First-principles data

SrAs3 in C2/m / DFT (r2SCAN) / ΔE$_f$ -0.73 eV/atom
ordered InTe$_{0.5}$S$_{2.5}$ in P$\bar{1}$ / r2SCAN+rVV10 / net spin moment 0.00 Bohr magnetons per atom
Ir2MnGa in R-3m / DFT (r2SCAN) / compression modulus 219 GPa
Be$_2$Co in I4/mmm / DFT (r2SCAN) / rigidity modulus 125 GPa / modulus of elasticity 304 GPa
TiNi$_3$Te$_5$ in P$\bar{1}$ / r2SCAN+rVV10 / ΔE$_f$ -0.39 eV/atom
Mg$_3$O$_2$Se in P4/mmm / r2SCAN+rVV10 / calculated band gap E$_g$ 2.13 eV
CrMn2Co3B3 in Pmma, double counting: fixed, bands: r2scan, kelvin: 600 / r2SCAN+DMFT at 600 K with a fixed double counting / magnetic-ion contribution to the states at the poorer edge of the DMFT gap (0 if there is no gap or a wide band sets it) 0.00 %
VBaO$_3$ in P6$_3$/mmc, double counting: fixed, bands: r2scan, kelvin: 600 / r2SCAN+DMFT at 600 K with a fixed double counting / magnetic-ion contribution to the states at the poorer edge of the DMFT gap (0 if there is no gap or a wide band sets it) 0.00 %
V$_2$Bi$_5$O$_{12}$ in C2 / r2SCAN+U / calculated band gap E$_g$ 1.46 eV
NdPd3H4 in P21212 / r2SCAN+rVV10 / ΔE$_f$ -0.45 eV/atom
MoCuO$_3$ in R$\bar{3}$c / r2SCAN+U (remark: not an altermagnet) / maximum spin polarization of the current over all directions 0.00 % / largest altermagnetic splitting between spin-up and spin-down bands 0.00 eV / avg. altermagnetic splitting ΔE$_{avg}$ 0.000 eV
FeLiP$_2$O$_7$ in P$\bar{1}$ / r2SCAN+U / ΔE$_f$ -2.19 eV/atom